* Cu3O [P-31m]: optB88-vdW electronic DOS in a window of about ±0.4 eV centered on the Fermi energy 0.264 states/eV per atom
* SnSi4C [Cm]: r2SCAN+SOC electronic DOS in a window of about ±0.4 eV centered on the Fermi energy 0.181 states/eV per atom
* Nb2Ni4Al3Ge3 [I4/mmm], P = 10 GPa: HSE06 electronic DOS in a window of about ±0.4 eV centered on the Fermi energy 0.210 states/eV per atom
* ordered In0.5Al2.5N2Sb [R3]: PBEsol electronic DOS in a window of about ±0.4 eV centered on the Fermi energy 0.091 states/eV per atom, polycrystalline shear modulus in the Voigt-Reuss-Hill approximation 29.27 GPa, Hill-averaged Young's modulus 78.72 GPa, elastic stiffness constant C11 153.8 GPa, elastic stiffness constant C12 66.83 GPa, elastic stiffness constant C13 48.99 GPa
* SrNi4O8 [R-3m]: PBEsol electronic DOS in a window of about ±0.4 eV centered on the Fermi energy 0.647 states/eV per atom, spin polarization near the Fermi level 45.32 %, maximum local spin moment 0.994 Bohr magnetons
* In6N2AsPSb2 [Cm]: LDA electronic DOS in a window of about ±0.4 eV centered on the Fermi energy 0.186 states/eV per atom
* ordered Zr0.5Ti0.5TaMo3 [Amm2]: HSE06 electronic DOS in a window of about ±0.4 eV centered on the Fermi energy 0.696 states/eV per atom
* Ta2VIr3Rh3Zn3 [Imm2]: AM05 electronic DOS in a window of about ±0.4 eV centered on the Fermi energy 0.464 states/eV per atom